With r2SCAN+SOC, we obtain for monoclinic ZrTi₅C₆ (010) [C2/m, no. 12] (film thickness 13.9 Å) a density of states within about 0.2 eV of the Fermi level of 0.289 states/eV per atom.
Calculations on rhombohedral BaRh₂In (11-20) [R-3m, no. 166] (film thickness 11.5 Å) with optB86b-vdW yield a density of states within about 0.2 eV of the Fermi level of 0.681 states/eV per atom.
Calculations on B2 ScPt with HSE12 yield a density of states within about 0.2 eV of the Fermi level of 0.436 states/eV per atom and a mean Fermi velocity of 9.864 10⁵ m/s.
With r²SCAN, we obtain for tetragonal Zr₄FeGa (110) [P4/mcc, no. 124] (film thickness 9.1 Å) a density of states within about 0.2 eV of the Fermi level of 0.818 states/eV per atom.
Calculations on Heusler ZrNi₂In (110) [Fm-3m, no. 225] (film thickness 6.6 Å) with GGA-PBEsol yield a density of states within about 0.2 eV of the Fermi level of 0.612 states/eV per atom.
Calculations on cubic LaYAg₂ (110) [Fm-3m, no. 225] (film thickness 13.0 Å) with r²SCAN yield a density of states within about 0.2 eV of the Fermi level of 0.886 states/eV per atom.
With MS1, we obtain for a thin film exposing the (100) face of PdAg₃ (~12 Å slab cut parallel to {0001} of the hexagonal parent structure, with Au occupying the outermost Ag sites) a density of states within about 0.2 eV of the Fermi level of 0.270 states/eV per atom.
With SG4, we obtain for monoclinic Ti₃Rh₂Pt₂ [C2/m, no. 12] a density of states within about 0.2 eV of the Fermi level of 0.801 states/eV per atom.
Calculations on cubic Nb₂VMo [F-43m, no. 216] with HSEsol yield a density of states within about 0.2 eV of the Fermi level of 0.978 states/eV per atom and a mean Fermi velocity of 5.804 10⁵ m/s.
Calculations on the (101) surface of CaHf4Zn5 [P4/mmm] (13.0 Å film) with r2SCAN-L yield a density of states within about 0.2 eV of the Fermi level of 0.734 states/eV per atom.
With WC, we obtain for cubic iron disilicide [Fm-3m, no. 225] a density of states within about 0.2 eV of the Fermi level of 0.864 states/eV per atom and a mean Fermi velocity of 4.185 10⁵ m/s.
Calculations on a thin film exposing the (111) face of Ag₃ZnIn₈ (with a thickness of about 11 Å) with GGA-PBEsol (remark: doubtful) yield a density of states within about 0.2 eV of the Fermi level of 0.430 states/eV per atom.